DFT results

## an N dangling bond (backed by two Si) near the interface of SiO2 on Si3N4, 4.4 Å into the amorphous Si3N4 from interface 1
HISS results
remark: one site in one model; the same calculation in HSE06 missed its lab check
0/-1 trap level above the valence band edge of amorphous Si3N4: 1.84 eV